Computed values

According to HSEsol, Mg1 Se2 Zn1 (1 0 0) [Pmn21, No. 31] (4.1 Å film) has an electron affinity of 3.08 eV.
According to HSE06+D3, a sheet of VSe2 [P-6m2] (1 layer) has an electron affinity of 5.24 eV.
At the HSEsol level, In2 P1 Sb1 (1 0 0) [C2, No. 5] (17.5 Å film) (remark: doubtful: the k-mesh, or the interpolation on it, may be too coarse) shows an electron affinity of 3.94 eV.
At the DFT-HSE06 level, Li2 Mg1 O4 Ti1 (1 0 0) [I-4m2, No. 119] (10.1 Å film) shows an electron affinity of 3.00 eV.
According to DFT-PBEsol, Hf1 O8 Si1 Ti2 (1 0 0) [Cmm2, No. 35] (9.6 Å film) has an electron affinity of 6.07 eV.
According to r2SCAN+D3(BJ), an atomically thin sheet of P1 S4 Sc1 [P-1, No. 2] (1 layer) has an electron affinity of 4.52 eV.
According to r2SCAN+D4, Al1 Cd1 Sb1 Se1 (11-20) [R3m, No. 160] (10.8 Å film) has an electron affinity of 3.81 eV.
According to r2SCAN+D3(BJ), a sheet of AgBSe2 has an electron affinity of 3.95 eV.
According to DFT (LDA), Al2 As5 Ga1 In2 (1 0 0) [C2, No. 5] (18.5 Å film) has an electron affinity of 3.85 eV.
According to DFT-PBEsol, Ba1 Sb2 Zn2 (0 1 0) [Pnma, No. 62] (9.0 Å film) has an electron affinity of 3.10 eV.
According to DFT-r2SCAN, Ba1 Cl6 In1 Li1 (11-20) [P312, No. 149] (9.9 Å film) has an electron affinity of 3.86 eV.
At the DFT-PBEsol level, Ag1 S1 Se2 Sr1 Y1 (1 1 0) [Cmcm, No. 63] (3.9 Å film) shows an electron affinity of 3.60 eV.
According to SG4, the (010) surface of Cd4HgSe2Te3 [R3m] (9.0 Å film) has an electron affinity of 4.02 eV.
According to HISS, Ca1 F6 Ti1 (0 0 1) [Fm-3m, No. 225] (4.1 Å film) has an electron affinity of 3.57 eV.
According to DFT-r2SCAN, Ga1 Ir1 O6 Sr1 (11-20) [P312, No. 149] (10.3 Å film) has an electron affinity of 5.95 eV.
At the HISS level, orthorhombic AgGaS2 (0 1 0) (7.9 Å film) shows an electron affinity of 3.67 eV.